First-principles data

* KSbSe2 [P2/c], (001) surface, 18.8 Å film: SCAN electron affinity 3.88 eV
* CoNiGe₂ [Pmn2₁], (010) surface plane, thickness t = 5.3 Å: DFT (LDA) density of states within about 0.2 eV of the Fermi level 1.076 states/eV per atom